First-principles data

ZrHfO<sub>4</sub> in Pc, #7, V<sub>O</sub>–H<sub>i</sub>, 1Hf+2Zr-coordinated O site (mean 2.11 Å), net spin polarization 1 μB in the -2 charge state and 0 μB in the -3 charge state; hybrid DFT (HSE06); configuration coordinate displacement ΔQ for the -2/-3 transition 3.98 amu^½ Å; largest shift in atomic position between the relaxed -2 and -3 charge states 0.37 Å
β-Si<sub>3</sub>N<sub>4</sub>, O<sub>N</sub>–V<sub>N</sub>, first N site 3-coordinate by Si, mean 1.73 Å, second N site 3-coordinate by Si, mean 1.74 Å, spin-only moments 0 μB (charge +2) and 1 μB (charge +1), charge +1 in a higher-lying local minimum; hybrid DFT (HSE06) (remark: one charge is never the lowest (negative U); the pair isn't bound at some charges); configuration coordinate displacement ΔQ for the +2/+1 transition 1.87 amu^½ Å; largest shift in atomic position between the relaxed +2 and +1 charge states 0.17 Å
interstitial-type O defect near the boundary of non-crystalline Al<sub>2</sub>O<sub>3</sub> on non-crystalline InGa<sub>3</sub>Zn<sub>2</sub>O<sub>8</sub>, host a-InGa<sub>3</sub>Zn<sub>2</sub>O<sub>8</sub>, depth from interface 2: 6.9 Å, bonded neighbors: 2 O at q = +2, 1 Ga and 2 In at q = -2; hybrid DFT (HSE06) (remark: one site in one model; a metastable level; includes a wider rearrangement of the stack; the defect moves or rebonds away from this site; not converged with the cell's size; its depth differs with its charge; this method missed its lab check; includes rebonding); configuration coordinate displacement ΔQ for the 0/-1 transition 22.0 amu^½ Å
α-quartz SiO2 in P3221, Zr on Si's site next to interstitial H, net spin 1 μB at charge 0 and 0 μB at charge -1, in a metastable form at charge -1; DFT (r2SCAN) (remark: one charge is never the lowest (negative U)); configuration coordinate displacement ΔQ for the 0/-1 transition 9.73 amu^½ Å; largest shift in atomic position between the relaxed 0 and -1 charge states 1.31 Å